First-principles data

formula	system	theory	remark	log10 kr (s⁻¹, ZPE-corrected, T = 125 °C)	log10 kr (s⁻¹, ZPE-corrected, T = 400 °C)
pristine Al-O bond near the interface of amorphous Al₂O₃ on one-layer MoS₂	2.1 Å into the amorphous Al2O3 from interface 1, total charge 0, reaction: Al-O + H2 → Al-H + H-O	r2SCAN+rVV10 + transition-state theory with a kT/h prefactor	one path at one site in one model; may include a change elsewhere in the stack; the end differs between HSE06 and r2SCAN; not checked against measurements	7.7	10.1